Simulation summary

ordered Ta1.5Nb0.5O5 (Cm) was studied in SevenNet-l3i5 (machine-learned potential), where its excess enthalpy over a mechanical mixture of Cmmm Ta2O5 and Cmmm Nb2O5 equals -0.620 meV per atom. TaNbO5 (C2/m) was studied in SevenNet-l3i5 (machine-learned potential), where its excess enthalpy over a mechanical mixture of Cmmm Ta2O5 and Cmmm Nb2O5 equals -1.569 meV per atom.